DFT results

[HSE06] LiB6 [Cmmm]: calculated VBM–CBM gap = 2.10 eV
[DD-r2SCANH with spin-orbit coupling] BaSrNH [R3m]: calculated VBM–CBM gap = 2.87 eV
[r2SCAN] BaSrInNbO6 [F-43m]: calculated VBM–CBM gap = 4.10 eV
[r2SCAN+D4] Hg2SbF6 [C2/m]: calculated VBM–CBM gap = 0.11 eV